r2SCAN+rVV10 predicts that rhombohedral ordered Ga0.8Al0.2P in R3m has a calculated minimum direct energy gap of 2.063 eV.

HSE06@PBE gives monoclinic SnSSe in Cm (+0.8% biaxial strain in the (001) plane) a calculated minimum direct energy gap of 1.636 eV.